Computed values

BaSr₂Cu (space group R-3m), (11-20)-oriented surface, 8.7 Å slab | HSE06 | theoretical energy band gap: 0.00 eV
Hf₂CSb (space group P6₃/mmc), neutral C vacancy defect, relative to the pure elements, supercell of 32 atoms | HSE06 (remark: doubtful: it includes the strain energy of another functional's geometry) | formation energy E_f: 3.15 eV
La₁₀Sn₄O₃ (space group I4/mmm), neutral La interstitial, 34-atom supercell | TM | density of states within about 0.4 eV of the Fermi energy: 0.847 states/eV per atom
Hf2CN4 (space group P-3m1) | vdW-DF-C09 | volume: 12.2 Å³ per atom
BaSn₂O₃ (space group Imma), (100)-oriented surface, 9.2 Å slab | PBEsol | theoretical minimum direct band gap: 0.843 eV
Fe3GaSn2 (space group P6/mmm) | r2SCAN | maximum atom-resolved spin moment: 2.522 μ_B
AgInTiS₃, thin (010)-oriented layer, with a thickness of about 8 Å, orientation given in the ordered crystal's own axes | r2SCAN (remark: doubtful) | WF: 4.42 eV
AlCl₃ (space group R-3), 2D sheet, 4-layer-thick film | r2SCAN+D3(BJ) | ionization potential: 8.27 eV
InRhF6 (space group C2/m), sheet, 3 layers | HSE12 | me*: 1.47 m₀
L12 Fe₃Ge, substitutional Sc on the Fe site, substitution level 1/24 | r2SCAN (remark: doubtful) | substitution energy E_sub: -0.26 eV
Mg₄PtSi₂ (space group R-3m) | HISS | theoretical energy band gap: 0.00 eV
La₂Pd₂Ge (space group P4/mbm), (101)-oriented surface, 10.6 Å slab | r2SCAN+D3(BJ)-ATM | WF: 2.93 eV
Zr2Ag3 (space group P4/nmm) | HSE06 | density of states within about 0.2 eV of the Fermi energy: 0.499 states/eV per atom
Fe₂BiSbO₈ (space group Immm) | HSE06 (remark: not the ground state) | magnetization M: 0.83 μ_B/atom
BaBPO5 (space group P3121), N substituting for O (next to 1 B and 1 P), 1 in 15 | mBJ | M_tot per cell: 1 μ_B | maximum atom-resolved spin moment: 0.601 μ_B
C40 TaSi₂ (space group P6₄22), (11-20)-oriented surface, 3.2 Å slab | PBEsol (remark: doubtful) | density of states within about 0.2 eV of the Fermi energy: 0.607 states/eV per atom
Sc₂ZnAl (space group P4/mmm), substitutional Y on the Sc site, dopant: Y, 25% | PBEsol | density of states within about 0.4 eV of the Fermi energy: 0.627 states/eV per atom
In₅GaAs₂Sb₄ (space group C2), (100)-oriented surface, 6.7 Å slab | HSE06 | theoretical energy band gap: 0.79 eV
CaPd₆As₄ (space group P-6m2) | r2SCAN+D3(BJ) | density of states within about 0.4 eV of the Fermi energy: 0.504 states/eV per atom
Co₂CuSn₄ (space group R-3m), (10-11)-oriented surface, 7.0 Å slab | MACE-MPA-0 (machine-learned potential) | specific surface energy: 0.86 J/m^2
BaIrNiAs₂ (space group I-4m2) | MACE-MPA-0 (machine-learned potential) | bulk modulus K: 64 GPa
CrAl₄ (space group I4/m), (110)-oriented surface, 9.1 Å slab | HSE06 (remark: doubtful: it includes the strain energy of another functional's geometry) | specific surface energy: 1.02 J/m^2
AuIn₂ (space group Fm-3m), substitutional Li on the Au site, substitution level 1/8 | PET-OMat-S (machine-learned potential) | substitution energy E_sub: 0.54 eV
CsSnS₃, thin (110)-oriented layer, around 7 angstroms thick, outermost sulfur swapped out for tellurium | HSE06 | E_vac − E_CBM: 3.00 eV